Within PET-OMat-S (machine-learned potential), rhombohedral Ti3VCrN5 (R3m, no. 160) is found to have a B0 of 253 GPa.
monoclinic tungsten oxide tetrafluoride (WOF4) (C2/c, no. 15) was studied in r2SCAN+rVV10, where its B0 equals 16 GPa.